First-principles data

crystal & symmetry & system & method & remark & result \\
\hline
amorphous InGaZnO4 surface model (OH coverage = 6.9 nm⁻²) & - & band of the bend of OH bonded to Ga (the higher in wavenumber of 2 such; one mode per cell) at the reacting site before the step O-H* + AlMe3 → O-AlMe2* + CH4, lateral cell size 1.2 nm² & rev-vdW-DF2 & not checked against measurements; one small patch, and a learned potential made the glass & surface-normal component of the infrared intensity per cell 12 km/mol \\
gas-phase reaction Si(OCH3)3(CH2CH2CH3) + Si(OH)(OSiH3)3 → Si(OH)(OCH3)2(CH2CH2CH3) + Si(OCH3)(OSiH3)3 & - & second reactant: a molecular model of a lone silanol; surface modeled: silica & ωB97M-V//ωB97X-D3(BJ) & not checked against measurements; one step's saddle wasn't found in DFT & TS enthalpy at 298 K relative to separated reactants (singlet pathway, step 1 of 2) 49.1 kJ/mol \\
F-covered Ge(110) with one adatom bound to each topmost Ge & - & etch step (*Ge)(*GeF)2GeF + HCl(g) → (*Ge)(*GeF)GeClF + *GeHF (HCl breaking the Ge-Ge chain bond), periodic slab with a lateral area of 1.36 nm² & RPBE//r2SCAN+rVV10 & r2SCAN+rVV10 missed its lab check on barriers & intrinsic activation barrier (referenced to the adsorbed reactants) 1.93 eV; relative TS energy (separated reactants = 0) 2.03 eV; ΔE‡_rev 0.75 eV; overall energy barrier (largest rise from any state to a later one) 2.03 eV \\
the aqueous cleavage of the Ti-O bond of Ti(OH)3-OTi(OH)3 (a cluster model of TiO2) by HBr & - & 3 further explicit waters, etchant at 1 mol/L, its parts already together, a path on which the metal first binds the new group & ωB97M-V/SMD//B3LYP-D4 & this method missed its lab check; includes the metal's uptake of water; the metal may hold too few waters; forms with a further bridge, which can be much lower, were left out & electronic energy ΔE of the prereaction complex referenced to the free reactants -111.1 kJ/mol; electronic energy of the first transition state (Ti-Br bond formation) relative to the separated reactants -68.6 kJ/mol; electronic energy ΔE of the intact-bond intermediate with a new non-aqua ligand on the metal, measured from the isolated reactants -91.8 kJ/mol; electronic energy ΔE of the product complex referenced to the free reactants -68.6 kJ/mol \\
P-doped ZnSe (F-43m, 3.4×10²⁰ cm⁻³, 1.56% of Se sites substituted) & - & neutral dopants arranged periodically, fixed undoped r2SCAN cell, without spin-orbit interaction & LAK on r2SCAN geometries & the same calculation in HSE06 missed its lab check & computed shift in bandgap energy from the undoped to the doped crystal (host-like band edges) -0.060 eV \\
the reaction Co(acac)2* → Co(acac)* + acac* on Si-terminated CoSi2(111) precovered with 2.7 acac per nm² & - & 1.49 nm² cell, acac: acetylacetonate & harmonic transition-state theory on optB88-vdW//rev-vdW-DF2 & the same calculation in rev-vdW-DF2 missed its lab check on clean surfaces' barriers; an adsorbed state may be short-lived; the barrier may be far too high, as the path may not begin at the reactant's lowest pose; the layer rearranges into a higher form than its reference, and a lower one may exist; the search may have missed a lower arrangement of the layer; may be too fast, as any rise to the separated fragments isn't counted & log₁₀ of the forward rate constant k_f (s⁻¹) at 200 °C -8.2; log₁₀ of the forward rate constant k_f (s⁻¹) at 300 °C -5.0; log₁₀ of the forward rate constant k_f (s⁻¹) at 400 °C -2.8 \\
hydroxylated (101) face of α-cristobalite (SiO2) bearing 4.9 Q³ silanols per nm² & - & etch step (*NH)Si(CH3)3 + HF(g) + H2O(g) → *NH2 + H2O(g) + SiF(CH3)3(g) (HF breaking the last Si-N back bond, with H2O as the proton's relay), periodic slab with a lateral area of 1.63 nm² & HSE06-D3(BJ)//r2SCAN+rVV10 & - & computed initial thin-slab band gap including surface states 6.24 eV; E_HOMO − E_vac of the slab before reaction -7.46 eV; position of the slab's lowest empty level prior to reaction, with the vacuum level set to zero -1.22 eV; computed gap between the highest occupied and lowest unoccupied levels of the thin slab, surface states included, after the step and loss of any gaseous product 6.37 eV; vacuum-aligned highest occupied level of the product slab, free of gaseous products -7.60 eV; E_LUMO of the reacted slab (E_vac = 0, any gas product removed) -1.23 eV \\
hydroxylated monoclinic ZrO2(-111) surface (4.5 bridging OH/nm²) & - & O atom (bonded to C and Hf, and to Zr of the surface; one of 2 alike) of intact adsorbed Hf(OMe)4, at a coverage of 0.75/nm² & HSE06 ΔSCF on r2SCAN+rVV10 geometries & its lab check passed, but had no case like this; a bond of the surface opens & O 1s binding energy (referenced to the vacuum level of the adsorbate-free surface, calibrated to one measured line) 536.21 eV; XPS chemical shift of O 1s from the substrate component 1.58 eV \\
HfN & Fm-3m & Rh on Hf's site, rich limits set by the pure elements or spontaneous vacancies, ignoring other compounds & RPBE on r2SCAN geometries & not checked against measurements & Rh impurity formation energy in the Hf-rich limit, referenced to bulk Rh 2.92 eV; Rh impurity formation energy in the N-rich limit, referenced to bulk Rh 2.15 eV \\
Ga vacancy near the HfO2/GaAs(110) interface & - & interface 2 (lower GaAs (110) vs HfO2), 3.3 Å into GaAs, site with 4 As bonds & r2SCAN meta-GGA & one site in one model; one charge is only metastable; the defect moves or rebonds away from this site; not converged with the cell's size; the same calculation in HSE06 missed its lab check & energy of the +3/+1 transition level relative to the valence-band edge of GaAs -0.13 eV \\
HfZrO4 & Pc, No. 7 & Ga–Ti complex (GaHf–TiHf), polar orthorhombic phase, Hf and Zr in alternate (001) planes, charge 0, spin 1/2, about C1 symmetry, nucleus: Zr with 7 O at 2.03 to 2.25 Å, 2.18 Å from the atom with the most spin & HSE06 hybrid DFT & a lower, rearranged state exists & spin-up minus spin-down electron count in the atom's Voronoi cell -0.006 electrons; s-orbital spin population in the atom's PAW sphere -0.001 electrons; d contribution to the site's PAW-sphere spin magnetisation -0.004 electrons \\
regular La-O bond near the a-La2O3/a-HfO2 interface & - & 0.9 Å into the amorphous HfO2 from interface 1, total charge 0, reaction: La-O + H2 → La-H + H-O & r2SCAN + transition-state theory with a kT/h prefactor & one path at one site in one model; the H2 is bound to the site; not checked against measurements & log10(k_f/s⁻¹) with zero-point energy correction at 125 °C 7.5; log10(k_f/s⁻¹) with zero-point energy correction at 400 °C 9.9; log10 k_r (s⁻¹, ZPE-corrected, T = 125 °C) 10.2; log10 k_r (s⁻¹, ZPE-corrected, T = 400 °C) 11.5 \\
ZnF2(110) with one added ZnF2 unit & - & reaction Zn* + 2 F* + 2 HBr(g) → ZnBr2(g) + 2 HF(g) at the added Zn atom (originally bonded to 5 F), 1.65 nm² cell & HSE06-D3(BJ)//r2SCAN+rVV10 & r2SCAN+rVV10 missed its lab check on which materials etch & net reaction energy per atom removed 0.33 eV \\
tetragonal SrTiO3 & I4/mcm & Al on Ti's site, net spin 1 μB at charge 0 and 0 μB at charge -1 & HSE06 hybrid DFT & one charge is never the lowest (negative U); depends on the cell's size; may include a distortion of the host itself; such values missed their lab check & ħω_eff, charge state q = 0, along the 0/-1 configuration coordinate 30 meV; structural relaxation energy of the q = -1 state from the atomic positions of the q = 0 state 1.18 eV; dimensionless Huang–Rhys coupling constant S for the defect relaxing in charge state -1 from its charge 0 geometry 29; ħω_eff, charge state q = -1, along the 0/-1 configuration coordinate 34 meV; PL band width W(0 K) for electron capture by the 0 state 0.56 eV \\
amorphous multicomponent oxide with In, Ga and Zn cations in a mole ratio of 1:3:6 & - & Zn atom (neighbours O at 1.91, 1.99, 2.00 and 2.07 Å; nearest metal Ga at 2.96 Å; 2.43 Å from the defect) at interstitial H (charge +1; as a hydroxyl; nearest metals Zn at 2.3 Å, Zn at 2.4 Å, Zn at 2.5 Å, Zn at 2.6 Å and In at 2.8 Å) & HSE06 ΔSCF on r2SCAN geometries & not checked against measurements; a learned potential made the glass; includes a lasting rearrangement of the glass; without the cell's charged background, about 0.2 eV higher per unit of positive charge & Zn 2p chemical shift in binding energy, referenced to the average of all Zn sites in the defect-free film -0.35 eV \\
step in which adsorbed CH3C(CH2)(CH3)NH2 and adsorbed O react to give adsorbed CH3C(CH)(CH3)NH2 and adsorbed OH on W(110) & - & - & optB88-vdW//rev-vdW-DF2 & the same calculation in rev-vdW-DF2 missed its lab check & activation energy relative to the separately adsorbed reactants 1.38 eV \\